Task: estimate the DFT-PBEsol result for Mg6 Si1 Sn2(001) in #71 (film thickness 7.0 Å).
Answer: average nearest-neighbour interatomic distance 2.790 angstrom, geometric slab thickness excluding atomic radii 5.179 angstrom and minimum atomic pair distance r_min 2.733 angstrom

Q: What does DFT-PBEsol give for a (110)-oriented film of S1 Sc1 (~11 Å thick, outermost Sc replaced by La)?
A: The average nearest-neighbour interatomic distance is 2.557 angstrom, the z_max − z_min of the atomic positions is 9.538 angstrom and the first-neighbor distance from a substitutional site to the film's host atoms is 2.578 angstrom.